First-principles data

Crystal, System, Method, E(d = 3.3 Å) − E(nearest pair) for q = 0 (lowest found) [eV], E(d = 3.55 Å) − E(nearest pair) for q = 0 (lowest found) [eV], E(d = 4.29 Å) − E(nearest pair) for q = 0 (lowest found) [eV], E(d = 4.49 Å) − E(nearest pair) for q = 0 (lowest found) [eV]
β-gallia, beryllium-on-gallium substitution adjacent to a chlorine-on-oxygen substitution (BeGa–ClO), r²SCAN, 1.05, 1.12, 0.97, 1.08